Simulation summary

[DFT (PBEsol)] Cu₃PTe₄ (space group P4̄3m, no. 215): density of states within about 0.2 eV of the Fermi level = 0.392 states/eV per atom, shear modulus (Hill average) = 18.22 GPa, Young's modulus (Hill average) = 49.84 GPa, elastic constant C11 = 79.54 GPa, elastic constant C12 = 54.30 GPa, elastic constant C44 = 23.31 GPa
[HSE12s] Al₃BAs₄ (space group Amm2, no. 38): volume = 20 Å³ per atom
[PET-OMAD-S+D3(BJ) (machine-learned potential)] GaPS₂Se₂ (space group C2, no. 5) (remark: doubtful: it relaxed to a cell whose proportions differ from the given one's by over 8%): lowest optical phonon at the zone centre (negative if imaginary) = 60.70 cm⁻¹, mean lattice thermal conductivity at 300 K = 2.335 W/(m K), mean lattice thermal conductivity at 300 K with a single isotope of each element = 2.376 W/(m K)
[HSE06 hybrid DFT] Mg₂Hg₄Te₅Se (space group Cm, no. 8): volume = 34 Å³ per atom
[r2SCAN meta-GGA] Mg₃Zn₂Se₂Te₃ (space group Imm2, no. 44) (remark: doubtful: two programs disagree under PBEsol): lattice constant c = 30.78 Å
[PBE0] GaAl4As2Sb3 (space group I-4m2): calculated smallest direct gap = 2.259 eV
[PET-OMat-S (machine-learned potential)] TiNb₂AlC₂ (space group P3m1, no. 156) (remark: without LO-TO splitting): top optical phonon = 638 cm⁻¹
[HSE03] bismuth oxytelluride (Bi₂O₂Te) (space group I4/mmm, no. 139): lowest optical phonon at the zone centre (negative if imaginary) = 26.07 cm⁻¹
[DFT (PBEsol)] BaAgGa₃ (space group I4̄m2, no. 119): energy of formation = -0.4 eV per atom
[MACE-MPA-0 (machine-learned potential)] RuIrNi₂Al₄ (space group Pmm2, no. 25): energy of formation = -0.8 eV per atom
[PET-MAD-S 1.6 (machine-learned potential)] MgZn₅S₄Te₂ (space group P3m1, no. 156): elastic constant C44 = 17.98 GPa, Poisson's ratio (Hill average) = 0.313, longitudinal speed of sound in a polycrystal = 4.600 km/s, transverse speed of sound in a polycrystal = 2.400 km/s, elastic Debye temperature = 281.1 K
[HSE06+D3] β-InSe (space group P63/mmc), +1% uniaxial strain along [1-100]: volume = 30 Å³ per atom